The band of the symmetric Si-C stretch of CH3 bonded to Si (one mode per cell) at the reacting site after the step O-H* + SiMe3Cl → O-SiMe3* + HCl on hydroxylated m-HfO2(-111) surface (OH coverage: 2.3 nm⁻² terminal, 2.3 nm⁻² bridging) (1.3 nm² cell) was studied in r2SCAN+rVV10 (remark: the product may have lower forms), where its avg. bond length (stretching bonds) equals 1.872 angstrom and its longitudinal Cartesian force constant between the bonded atoms equals 14.4 eV/Å².

The band of the Si-Si stretch of SiH3 bonded to Si (mixed with the motion of the slab's own bonds; one mode per cell) at the reacting site after the step SiH4(g) → SiH3* + H* (at the two atoms of one dimer (bare Si and bare Si)) on clean Si0.5Ge0.5(001)-2×1 (2.5 nm² cell) was studied in GGA-PBEsol (remark: the product may have lower forms), where its avg. bond length (stretching bonds) equals 2.336 angstrom.